DFT results

r2SCAN+rVV10 run on C8H16Br2CuN8O2 in P21/c finished: opposite-spin valence band edge below the VBM = 0.33 eV, conduction band edge splitting ΔEc between spin channels = 2.02 eV
DFT-r2SCAN run on ScCuZn3 in P21/m finished: formation energy = -0.26 eV/atom